Computed values

crystal, space group, method, remark, mixing energy relative to WReO₆ and WCrO₆ in the P4/mmm structure [meV atom⁻¹]
W₂CrReO₁₂, "I4/mmm, #139", GGA-PBEsol, doubtful: it includes the strain energy of another functional's geometry, -24.85